Calculated properties

## ordered ZnS0.8Te0.2 [I-4], (100) face, t_film = 17.4 Å
HISS results
calculated smallest direct gap: 3.100 eV

## HgAg2SiSeTe3 [Cm], (010) face, t_film = 13.1 Å
HISS results
calculated smallest direct gap: 1.827 eV

## SnZrCa2S6 [P21/c], (010) face, t_film = 7.0 Å
DFT-r2SCAN results
calculated smallest direct gap: 1.617 eV

## Sc2Te3 [R-3], (10-10) face, t_film = 8.1 Å
DFT-HSE06 results
calculated smallest direct gap: 1.153 eV

## ordered Cs0.2Rb0.8Br [I4/mmm], (001) face, t_film = 17.3 Å
HISS+SOC results
calculated smallest direct gap: 5.620 eV

## Sn2Pb3Se4Te [R3m], (11-20) face, t_film = 4.3 Å
DFT (LDA) results
calculated smallest direct gap: 1.131 eV

## ScBiTe3 [R3m], 2D sheet, number of layers: 1
GW (G0W0@r²SCAN) results
calculated smallest direct gap: 1.002 eV

## ordered Cd0.75Zn0.25S0.25Te0.75 [R3m], (11-20) face, t_film = 4.4 Å
DFT-PBEsol results
calculated smallest direct gap: 2.086 eV

## LiH2N [C2/c], sheet, 2 layers
evGW0@r²SCAN results
remark: doubtful
calculated smallest direct gap: 6.325 eV

## ordered CdS0.2Te0.8 [I-4m2]
HSE12s results
calculated smallest direct gap: 1.487 eV

## YScAl2N4 [R3m], (11-20) surface, 4.7 Å film
HISS results
calculated smallest direct gap: 2.571 eV

## ZnCdMgTe3 [Imm2], (010) face, t_film = 11.2 Å
HISS results
calculated smallest direct gap: 2.860 eV